First-principles data

| crystal | case | method | remark | result |
|---|---|---|---|---|
| silicon-I | In–Cu complex (In_Si–Cu_i), ground-state configuration in each charge state | r2SCAN | - | lowest principal elastic dipole moment at charge 0 (positive sign: defect expands the lattice) 9.4 eV; intermediate eigenvalue of the elastic dipole tensor in charge state 0 (positive for lattice expansion) 10.2 eV; P1 in the 0 charge state (elastic dipole principal values ordered P1 ≥ P2 ≥ P3, positive for dilatation of the crystal) 10.3 eV |
| first intermediate in the aqueous cleavage of the Si-N bond of Si(NH2)2(OH)-NH2 (a cluster model of silicon nitride) by acid hydrolysis with H3O⁺ | 3 further explicit waters, etchant at 1 mol/L, associative path; at this point: adduct | B3LYP-D4/C-PCM | a structure keeps a stray imaginary mode | Si–N(leaving group) distance 1.960 Å |
| Fe–Ta pair (neutral atoms, isolated) | pair energy minus the sum of the isolated-atom energies, lowest state found | scalar-relativistic r2SCAN | not checked against measurements | pair potential V(r) at r = 0.7 Å 672.5 eV; pair potential V(r) at r = 0.8 Å 369.7 eV; pair potential V(r) at r = 0.9 Å 208.4 eV |
| gaseous InBr2 | name: indium dibromide | ωB97M-V without VV10//ωB97X-D3(BJ) | - | permanent dipole moment (PDM) 2.29 D |